HSE06 gives substitutional Zn on the Nb site in zeta-Nb2O5 a distance from the Zn atom to its nearest neighbour, O (charge +3) of 1.91 Å, a displacement of the Zn atom from the lattice site (charge +3) of 0.57 Å, a distance from the Zn atom to its nearest neighbour, O (charge +2) of 1.91 Å, a displacement of the Zn atom from the lattice site (charge +2) of 0.66 Å, a distance from the Zn atom to its nearest neighbour, O (charge +1) of 2.00 Å and a displacement of the Zn atom from the lattice site (charge +1) of 0.41 Å.